monoclinic ZrO2 (P21/c), interstitial H next to interstitial O, charge 0, spin 1/2, about C1 symmetry, nucleus: Zr with 7 O at 2.04 to 2.30 Å, 2.22 Å from the atom with the most spin; HSE (remark: this charge is never the stable one; the isotropic part is numerically unsure by about 3 MHz; the isotropic part lacks core polarization); isotropic ⁹¹Zr hyperfine coupling a 7.77 MHz